* surface-hydroxylated (0001) α-Al2O3 (areal density of bridging OH = 15.3 nm⁻²), C atom (in C12H29N3Ta; bonded to N and 3 C) of the adsorbed product of the step O-H* + Ta(NtBu)(NEt2)3 → O-Ta(NtBu)(NEt2)2* + HNEt2, at a coverage of 0.73/nm²: r2SCAN+rVV10 (remark: the product may have lower forms) bond length d(C-N) 1.45 Å, C-C bond distance 1.54 Å, height relative to the topmost heavy atom of the surface before adsorption 3.5 Å